{"formula": "a shorted capacitor of polar (Pca21) Hf0.5Zr0.5O2 (001) between W(110) electrodes", "case": "8 cation planes thick, ordered alloy, bcc W strained to fit the film, abrupt single-domain model, polarization counted from cubic fluorite, with 1 O removed for each outermost cation at its top interface, polarized away from the top interface", "xc": "LDA on r²SCAN+rVV10 geometries", "remark": "not checked against measurements", "out-of-plane electric field in the film (negative if it opposes the polarization) [MV/cm]": 3.3}
{"formula": "bare bixbyite Y2O3(111)", "case": "O atom (bonded to H and C, and to Y of the surface) of intact adsorbed HCOOH, coverage 0.52 per nm²", "xc": "r²SCAN ΔSCF on r²SCAN+rVV10 geometries", "remark": "not checked against measurements; at best metastable, as a reacted form is lower", "core-level O 1s binding-energy shift (relative to O bonded to H and C in gaseous HCOOH) [eV]": -3.34, "initial-state part of the O 1s shift (relative to O bonded to H and C in gaseous HCOOH) [eV]": -1.39, "final-state (screening) part of the O 1s shift (relative to O bonded to H and C in gaseous HCOOH) [eV]": -1.95}
{"formula": "amorphous oxide of Ga and Zn in the atomic ratio 1:1", "case": "Zn atom (bonded to 4 O; 3.70 Å from the defect) at an O vacancy holding two H (charge +2; as one H on metal and a hydroxyl; the missing O was bonded to 2 Ga and 1 Zn; nearest metals Ga at 1.5 Å, Zn at 2.4 Å, Ga at 2.5 Å, Zn at 3.1 Å and Zn at 3.3 Å)", "xc": "HSE06 on r²SCAN geometries", "remark": "such values missed their lab check; a learned potential made the glass; the sign means little, as η is near 1", "quadrupole coupling C_Q of ⁶⁷Zn [MHz]": 20.0}
{"formula": "ligand redistribution TiBr₄(g) + TiCl₄(g) → TiBr₃Cl(g) + TiBrCl₃(g)", "xc": "transition-state theory with Eckart tunneling on ωB97M-V//ωB97X-D3(BJ)", "remark": "not checked against measurements", "log10 of the rate constant in cm³ molecule⁻¹ s⁻¹ (100 °C, high-pressure limit)": -17.2, "log10 of the rate constant in cm³ molecule⁻¹ s⁻¹ (200 °C, high-pressure limit)": -16.7, "log10 of the rate constant in cm³ molecule⁻¹ s⁻¹ (300 °C, high-pressure limit)": -16.4, "log10 of the rate constant in cm³ molecule⁻¹ s⁻¹ (400 °C, high-pressure limit)": -16.2}
{"formula": "gaseous HfCp(NH2)", "case": "name: amido(cyclopentadienyl)hafnium", "xc": "binary-encounter-Bethe (BEB) theory on G0W0 levels//ωB97X-D3(BJ)", "remark": "not checked against measurements; spin-contaminated", "total electron-impact ionization cross section at 8 eV [Å²]": 1.17, "total electron-impact ionization cross section at 10 eV [Å²]": 2.53, "total electron-impact ionization cross section at 12 eV [Å²]": 4.26, "total electron-impact ionization cross section at 15 eV [Å²]": 6.93, "total electron-impact ionization cross section at 20 eV [Å²]": 11.3, "total electron-impact ionization cross section at 30 eV [Å²]": 17.0}
{"formula": "Cu", "sg": "Fm-3m", "case": "Al_Cu–Co_Cu defect pair, 108-site supercell, pair separation 3.57 Å, lattice-site separation 3.57 Å, 4 common host neighbors", "xc": "DFT-r2SCAN", "remark": "this method missed its lab check on indium's pairs in Cu and Ag; a lower filling of the d orbitals may be missing", "binding energy (positive if they attract) [eV]": 0.008}
{"formula": "α-cristobalite SiO₂ (101) with silanol number α_OH = 4.9 nm⁻² (single silanols)", "case": "C atom (in C10H10O3Sc; bonded to H, O and 2 C; one of 2 alike) of the adsorbed product of the step O-Sc(C5H5)2* + O3 → O-Sc(C5H5)(C5H5O3)* (earlier: ScCp3 binds at O-H and loses Cp as CpH), 0.61 nm⁻² coverage", "xc": "PBEsol ΔSCF on r²SCAN+rVV10 geometries", "remark": "not checked against measurements; the product may have lower forms", "core-level C 1s binding-energy shift (relative to C bonded to H, 2 C and Sc in gaseous ScCp3) [eV]": 1.96}
{"formula": "OH-terminated α-Al₂O₃(0001) with 15.3 bridging OH nm⁻²", "case": "band of the skeletal bend at CH bonded to two C (the 3rd highest in wavenumber of 4 such; one mode per cell) at the reacting site after the step O-H* + SiPh(OMe)3 → O-SiPh(OMe)2* + MeOH, simulation cell of 1.4 nm²", "xc": "rev-vdW-DF2", "remark": "such values missed their lab check in r2SCAN+rVV10; the product may have lower forms", "harmonic wavenumber [cm-1]": 612}
{"formula": "a free-standing (101) film of 6 cation layers cut from tetragonal (P42/nmc) HfO2", "case": "indexed on a 3.6 × 3.6 × 5.2 Å cell, with 2 H2O taken up on each face, doped with 2 Y for Hf and 1 O vacancy per 45 Å² cell, dopants in the second cation layer at the face with the lower vacuum level before doping", "xc": "r²SCAN+rVV10", "remark": "not checked against measurements; sensitive to the arrangement of H; the k-mesh can miss a band edge", "ionisation energy (face with the higher vacuum level before doping) [eV]": 6.92, "ionisation energy (face with the lower vacuum level before doping) [eV]": 5.55, "electron affinity (face with the higher vacuum level before doping) [eV]": 2.79, "electron affinity (face with the lower vacuum level before doping) [eV]": 1.42, "calculated band gap (counting any surface states) [eV]": 4.14}
{"formula": "β-Ga2O3", "sg": "C2/m", "case": "Mg on Ga's site next to Si on Ga's site, charge +1, spin 1/2, on the Ga site with 4 O at a mean 1.84 Å and the Ga site with 6 O at a mean 2.00 Å, about C1 symmetry, nucleus: O with 2 Ga at 1.92 to 2.09 Å and 1 Mg at 2.14 Å, with the most spin", "xc": "PBEsol on HSE06 geometries", "isotropic ¹⁷O hyperfine coupling a [MHz]": -21.2, "axial ¹⁷O hyperfine coupling b (A∥ = a + 2b) [MHz]": -77.0, "quadrupole coupling eQVzz/h of ¹⁷O [MHz]": -6.49, "net spin on the atom (in its Voronoi cell) [electrons]": 0.531}
{"formula": "pristine TiN(100)", "case": "intact adsorbed HfCp2Cl2, 0.86 nm⁻² coverage", "xc": "r²SCAN on r²SCAN+rVV10 geometries", "work function with the adsorbate [eV]": 2.25}
{"formula": "ZnF₂(110) surface", "case": "ligand transfer F* + AlCl(CH3)2 → CH3* + AlFCl(CH3), which hands CH3 to a top Zn atom (originally bonded to 5 F; already with 1 CH3 in place of as many F), cell area 1.65 nm²", "xc": "ωB97M-V//r²SCAN+rVV10", "remark": "r2SCAN+rVV10 missed its lab check on barriers; a higher saddle may lie on the way; a lower path may exist; other bonds change too; the barrier may be largely the molecule's release from another site; the ligand ends on another atom", "overall barrier (largest rise from any state to a later one, desorption included) [eV]": 2.19}